First-principles data

At the HISS level, an O vacancy with 2 neighboring O replaced by 2 N, near the a-Al2O3/a-InGaZnO4 interface (0.4 Å into the a-Al2O3 from interface 2) (remark: one site in one model; a metastable level in HSE06; involves a charge at which two N have bonded as N2 or its anion; a nearby site is lower; a lower state of another sort isn't counted; includes a wider rearrangement of the stack; an unsure charge correction; the same calculation in HSE06 missed its lab check) shows a (+5/+4) charge transition level above the VBM of amorphous InGaZnO4 of 2.76 eV. At the TASK level, O interstitial near the amorphous SiO2/amorphous InGaZnO4 interface (on the a-SiO2 side, 1.8 Å from interface 1, bonds to Si: 2 at charge +2, 2 at charge -2) (remark: one site in one model; includes a wider rearrangement of the stack; the defect moves or rebonds away from this site; not converged with the cell's size; an unsure charge correction; its depth differs with its charge; the same calculation in HSE06 missed its lab check) shows a (+2/0) charge transition level above the VBM of amorphous InGaZnO4 of 0.15 eV. At the DFT-r2SCAN level, Al substituting for Ga, with F added, near the a-HfO2/a-InGaZnO4 interface (1.0 Å into the a-InGaZnO4 from interface 1) (remark: one site in one model; a metastable level in HSE06; the glass itself may hold the carrier; the passivant doesn't stay bonded at the defect; includes a wider rearrangement of the stack; the same calculation in HSE06 missed its lab check) shows a (0/-1) charge transition level above the VBM of amorphous InGaZnO4 of 0.88 eV.